Computed values

When a (010) slab of Ba₂LaNbO₆ (C2/m, No. 12) (9.2 Å thin film) is calculated with PBE, the average nearest-neighbor distance ⟨d_NN⟩ is 2.175 angstrom, the slab thickness d between the centres of the outermost atoms is 8.663 angstrom and the smallest interatomic separation is 1.856 angstrom.

We ran PBEsol on a (100) slab of CoCdAs (P4/nmm, No. 129) (10.0 Å thin film) and found that its average nearest-neighbor distance ⟨d_NN⟩ is 2.427 angstrom, its slab thickness d between the centres of the outermost atoms is 8.495 angstrom and its smallest interatomic separation is 2.221 angstrom.

We ran PBE on a (101) slab of CuO (P4₂/mmc, No. 131) (7.7 Å thin film) and found that its average nearest-neighbor distance ⟨d_NN⟩ is 1.880 angstrom, its slab thickness d between the centres of the outermost atoms is 6.209 angstrom and its smallest interatomic separation is 1.843 angstrom.

When a (10-10) slab of alpha-NiS (11.9 Å thin film) is calculated with PBE, the average nearest-neighbor distance ⟨d_NN⟩ is 2.340 angstrom, the slab thickness d between the centres of the outermost atoms is 10.84 angstrom and the smallest interatomic separation is 2.325 angstrom.

We ran PBE on a (010) slab of CoPtNi (Imm2, No. 44) (9.1 Å thin film) and found that its average nearest-neighbor distance ⟨d_NN⟩ is 2.522 angstrom, its slab thickness d between the centres of the outermost atoms is 7.268 angstrom and its smallest interatomic separation is 2.483 angstrom.

We ran PBE+D3(BJ) on a two-dimensional structure of SnCuO₂ (P4mm, No. 99) (number of layers: 1) and found that its average nearest-neighbor distance ⟨d_NN⟩ is 2.019 angstrom, its thickness between the outermost atoms is 1.545 angstrom and its length of lattice vector a is 3.818 angstrom.

We ran LDA on a (100) slab of MgZn₂O₃ (C2/m, No. 12) (4.5 Å thin film) and found that its average nearest-neighbor distance ⟨d_NN⟩ is 2.046 angstrom, its slab thickness d between the centres of the outermost atoms is 2.948 angstrom and its smallest interatomic separation is 2.016 angstrom.

When a (100) slab of W₂Mo₃ (C2/m, No. 12) (12.9 Å thin film) is calculated with PBE, the average nearest-neighbor distance ⟨d_NN⟩ is 2.638 angstrom, the slab thickness d between the centres of the outermost atoms is 11.29 angstrom and the smallest interatomic separation is 2.534 angstrom.

We ran PBEsol on a (010) slab of Ti₂Al₂CN (Imm2, No. 44) (8.3 Å thin film) and found that its average nearest-neighbor distance ⟨d_NN⟩ is 2.017 angstrom, its slab thickness d between the centres of the outermost atoms is 6.453 angstrom and its smallest interatomic separation is 1.962 angstrom.

When a two-dimensional structure of Ge₂SSe (Pmc2₁, No. 26) (2-layer slab) is calculated with rev-vdW-DF2, the average nearest-neighbor distance ⟨d_NN⟩ is 2.484 angstrom, the thickness between the outermost atoms is 8.079 angstrom and the mean interlayer distance is 5.404 angstrom.

When a two-dimensional structure of Bi₃SbTe₆ (Cm, No. 8) (3-layer slab) is calculated with r²SCAN+D3(BJ), the average nearest-neighbor distance ⟨d_NN⟩ is 3.056 angstrom, the thickness between the outermost atoms is 28.37 angstrom and the mean interlayer distance is 10.44 angstrom.

We ran rVV10 on a two-dimensional structure of BiI3-type FeCl₃ (number of layers: 1) (remark: not the ground state) and found that its average nearest-neighbor distance ⟨d_NN⟩ is 2.413 angstrom, its thickness between the outermost atoms is 2.777 angstrom and its length of lattice vector a is 6.125 angstrom.

When a (11-20) slab of Li₄CaMgSi₂ (R3m, No. 160) (11.2 Å thin film) is calculated with PBEsol, the average nearest-neighbor distance ⟨d_NN⟩ is 2.615 angstrom, the slab thickness d between the centres of the outermost atoms is 9.482 angstrom and the smallest interatomic separation is 2.416 angstrom.

When a (10-10) slab of wurtzite MgSe (P6₃mc, No. 186) (18.3 Å thin film) is calculated with PBEsol, the average nearest-neighbor distance ⟨d_NN⟩ is 2.537 angstrom, the slab thickness d between the centres of the outermost atoms is 16.23 angstrom and the smallest interatomic separation is 2.448 angstrom.

When a two-dimensional structure of HfTe₂ (P-3m1, No. 164) (number of layers: 1) is calculated with PBE+D3(BJ), the average nearest-neighbor distance ⟨d_NN⟩ is 2.882 angstrom, the thickness between the outermost atoms is 3.590 angstrom and the length of lattice vector a is 3.905 angstrom.

When a (110) slab of AlAs (16.2 Å thin film) is calculated with PBE, the average nearest-neighbor distance ⟨d_NN⟩ is 2.468 angstrom, the slab thickness d between the centres of the outermost atoms is 14.65 angstrom and the smallest interatomic separation is 2.445 angstrom.

When a (110) slab of chalcopyrite-type ZnSiP₂ (5.7 Å thin film) is calculated with PBE, the average nearest-neighbor distance ⟨d_NN⟩ is 2.246 angstrom, the slab thickness d between the centres of the outermost atoms is 4.517 angstrom and the smallest interatomic separation is 2.150 angstrom.

We ran PBE on the (100) surface of MoNi (P4/nmm) (11.0 Å film) and found that its average nearest-neighbor distance ⟨d_NN⟩ is 2.494 angstrom, its slab thickness d between the centres of the outermost atoms is 9.123 angstrom and its smallest interatomic separation is 2.447 angstrom.

We ran PBE+D3(BJ) on a sheet of HfSTe (P3m1) (2 layers) and found that its average nearest-neighbor distance ⟨d_NN⟩ is 2.653 angstrom, its thickness between the outermost atoms is 9.499 angstrom and its mean interlayer distance is 6.266 angstrom.

When a film with its surfaces parallel to the (100) planes of TaWMo (around 8 Å in thickness, indices relative to the ordered structure's axes, outermost Mo exchanged for Nb) is calculated with PBEsol, the average nearest-neighbor distance ⟨d_NN⟩ is 2.603 angstrom, the thickness between the outermost atoms is 6.385 angstrom and the substituent–host NN distance in the slab is 2.606 angstrom.

We ran PBEsol on a (110) film of PbBi (about 12 Å thick ({100} on the underlying cubic axes), with Zn for the outermost Pb) and found that its average nearest-neighbor distance ⟨d_NN⟩ is 3.231 angstrom, its thickness between the outermost atoms is 9.145 angstrom and its substituent–host NN distance in the slab is 3.120 angstrom.

When a two-dimensional structure of Ge₂SeTe (P2₁/m, No. 11) (number of layers: 1) is calculated with r²SCAN+rVV10, the average nearest-neighbor distance ⟨d_NN⟩ is 2.602 angstrom, the thickness between the outermost atoms is 2.988 angstrom, the length of lattice vector a is 4.030 angstrom and the b-axis lattice constant is 8.829 angstrom.

We ran r2SCAN on the (001) surface of monoclinic NiP2 (C2/c) (14.5 Å film) and found that its average nearest-neighbor distance ⟨d_NN⟩ is 2.180 angstrom, its slab thickness d between the centres of the outermost atoms is 13.41 angstrom and its smallest interatomic separation is 2.133 angstrom.

We ran PBEsol on a (110) slab of TiWRu₂ (P4/mmm, No. 123) (6.3 Å thin film) and found that its average nearest-neighbor distance ⟨d_NN⟩ is 2.596 angstrom, its slab thickness d between the centres of the outermost atoms is 4.499 angstrom and its smallest interatomic separation is 2.546 angstrom.